First-principles data

Task: estimate the r2SCAN+DMFT at 600 K with U = 6.2 eV and a fixed double counting result for Fe1 Sc1 [Pm-3m, No. 221] (u: 6.2, double counting: fixed, bands: r2scan, kelvin: 600).
Answer: relative change in ρ at one-tenth of the assumed scattering rate 68 %

Q: What does DFT (r2SCAN) give for Ca2 Hf1 S6 Zr1 [P21/c, No. 14]?
A: The static dielectric constant κ is 38.7.

Task: estimate the DFT (r2SCAN) result for Co3 Fe8 Ga1(112) [P4/mmm, No. 123].
Answer: surface formation energy 2.51 J m⁻²

Task: estimate the hybrid DFT (HSE06) result for Cu4 Mg1 Nb2 Te8 [P-4m2, No. 115].
Answer: calculated band gap E_g 1.31 eV